We ran r2SCAN+rVV10 on amorphous Ti85La10Zr5 oxide (remark: a learned potential made the glass) and found that its harmonic specific heat at 100 K is 0.218 J/(g K), its harmonic specific heat at 150 K is 0.353 J/(g K), its harmonic specific heat at 200 K is 0.460 J/(g K), its harmonic specific heat at 250 K is 0.541 J/(g K), its harmonic specific heat at 300 K is 0.600 J/(g K) and its harmonic specific heat at 400 K is 0.676 J/(g K).
We ran r2SCAN with HSE06's shift on Ge0.44S0.3Si0.13Te0.13 glass (remark: a learned potential made the glass) and found that its refractive index (1550 nm) is 3.662.
When S0.67Ge0.25Se0.08 glass is calculated with r2SCAN+rVV10 (remark: a learned potential made the glass), the harmonic specific heat at 500 K is 0.517 J/(g K) and the harmonic specific heat at 600 K is 0.525 J/(g K).
When Si0.65La0.35O1.82 glass is calculated with a learned potential, the dens. is 3.790 g/cm^3, the number density is 67.094 atoms/nm³ and the mean coordination of the cations is 5.065.